When CaMgGe4O10 in P1, no. 1 is calculated with MACE-MPA-0 (machine-learned potential) (remark: doubtful), the energy of mixing from CaGe2O5 and MgGe2O5 in the P-1 structure is 14.22 meV/atom.